{"formula": "barium bismuth molybdenum oxide BaBi2Mo4O16", "sg": "C2/c, #15", "xc": "r2SCAN", "highest polar longitudinal frequency [cm-1]": 975}
{"formula": "cesium samarium oxide CsSmO2", "sg": "P63/mmc, #194", "xc": "r2SCAN", "highest polar longitudinal frequency [cm-1]": 462}
{"formula": "K2Ag2GeS4", "sg": "Fddd, #70", "xc": "r2SCAN", "highest polar longitudinal frequency [cm-1]": 386}
{"formula": "barium titanium oxide BaTi6O13", "sg": "P-1, #2", "xc": "r2SCAN", "highest polar longitudinal frequency [cm-1]": 864}
{"formula": "calcium lanthanum tantalum nitride CaLa2Ta2N6", "sg": "I4/mmm, #139", "xc": "r2SCAN", "highest polar longitudinal frequency [cm-1]": 832}
{"formula": "lithium strontium phosphide Li4SrP2", "sg": "R-3m, #166", "xc": "r2SCAN", "highest polar longitudinal frequency [cm-1]": 475}
{"formula": "CuAsO4", "sg": "C2/m, #12", "xc": "r2SCAN and r2SCAN+rVV10", "highest polar longitudinal frequency [cm-1]": 753}
{"formula": "cubic Ca2Si", "xc": "r2SCAN", "highest polar longitudinal frequency [cm-1]": 292}
{"formula": "strontium bismuth gallium sulfide Sr2BiGaS5", "sg": "Cmc21, #36", "xc": "r2SCAN and r2SCAN+rVV10", "highest polar longitudinal frequency [cm-1]": 393}
{"formula": "Sb2S3", "sg": "P21/c, #14", "xc": "r2SCAN and r2SCAN+rVV10", "highest polar longitudinal frequency [cm-1]": 349}
{"formula": "Sr3CaTe4", "sg": "Cmmm", "xc": "r2SCAN and r2SCAN+rVV10", "highest polar longitudinal frequency [cm-1]": 195}
{"formula": "ZnGeN2", "sg": "P21/c, #14", "xc": "r2SCAN", "highest polar longitudinal frequency [cm-1]": 817}
{"formula": "Fe2SiS4", "sg": "Pnma, #62", "xc": "r2SCAN and HSE06", "highest polar longitudinal frequency [cm-1]": 573}
{"formula": "rhombohedral Bi2Te3", "sg": "R-3m", "xc": "r2SCAN and r2SCAN+rVV10", "highest polar longitudinal frequency [cm-1]": 144}
{"formula": "thorium rhodium antimonide ThRhSb", "sg": "F-43m, #216", "xc": "r2SCAN and r2SCAN+rVV10", "highest polar longitudinal frequency [cm-1]": 162}
{"formula": "B4TeO8", "sg": "C2/c, #15", "xc": "r2SCAN", "highest polar longitudinal frequency [cm-1]": 1342}